DFT results

crystal  theory  minimum adsorbate–surface C–Ru distance [Å]  minimum adsorbate–surface O–Ru distance [Å]  max. C-C bond length (adsorbate) [Å]  internal C-O bond length of the adsorbate [Å]
CH2C(O)CHCHC(CC)CC* on Ru(10-11)  rev-vdW-DF2  2.04  2.16  1.49  1.34